Computed values

amorphous SiO2 with 4.1 Si-CH3 per nm², Zr atom (in a molecule with no bond to the surface; bonded to 3 N and 5 C) of intact adsorbed ZrCp(NMe2)3, coverage 0.69 per nm² by PBEsol ΔSCF on r²SCAN+rVV10 geometries (remark: not checked against measurements; one small patch, and a learned potential made the glass; less sure for a transition metal in a compound) -> core-level Zr 3d5/2 binding-energy shift (relative to Zr bonded to 3 N and 5 C in gaseous ZrCp(NMe2)3) -0.73 eV